Simulation summary

According to HSE06, Ba₂TiTeO₆ in P4mm, No. 99 has a volume per atom of 14.8 Å³/atom.

At the r²SCAN+rVV10 level, TlCN in R3m, No. 160 shows a volume per atom of 19.4 Å³/atom.

At the r2SCAN level, Rb2NaAs7 in P1 shows a volume per atom of 33.6 Å³/atom.

According to r²SCAN+rVV10, ScHCl₂ in C2/m, No. 12 has a volume per atom of 24.4 Å³/atom.

According to r2SCAN, MnCrF4 in I41md has a volume per atom of 13.2 Å³/atom.

At the r2SCAN level, NaIrPb intermetallic in P4/nmm, No. 129 shows a volume per atom of 23.0 Å³/atom.

At the r²SCAN+D4 level, LiBiSe2 in R-3m shows a volume per atom of 23.9 Å³/atom.

According to r2SCAN, IrAl₂ intermetallic in I4/mmm, No. 139 has a volume per atom of 14.2 Å³/atom.

According to r2SCAN, RbInSiSe₄ in I4̄, No. 82 has a volume per atom of 31.6 Å³/atom.

At the PBE0 level, Hf₃O₄F₄ in Cmmm, No. 65 shows a volume per atom of 13.6 Å³/atom.

At the PBE level, TmNi₂B₂ (thulium nickel boride) in C2/c, No. 15 shows a volume per atom of 12.2 Å³/atom.

According to rev-vdW-DF2, CsGeBr2Cl in Cm has a volume per atom of 33.4 Å³/atom.

According to r2SCAN, K2LiIrO6 in Fm-3m has a volume per atom of 12.7 Å³/atom.

According to HSE06, Ba₂ThTiO₆ (barium thorium titanium oxide) in Fm3̄m, No. 225 has a volume per atom of 15.4 Å³/atom.

According to r2SCAN, WNi3 in Pmmn has a volume per atom of 11.6 Å³/atom.

At the r2SCAN level, LiPF₆ (lithium hexafluorophosphate) in Cmc2₁, No. 36 shows a volume per atom of 11.9 Å³/atom.